First-principles data

Q: What does DFT (PBEsol) give for the (100) Fe₃Ir surface (space group Pmmn) (slab thickness = 4.0 Å)?
A: The work function is 5.08 eV.

Q: What does HSE06 hybrid DFT give for substitutional As on the Se site (As_Se) in Hg₄SSe₂Te (space group Pmm2) (1/8 substitution)?
A: The computed gap between filled and empty levels is 0.000 eV.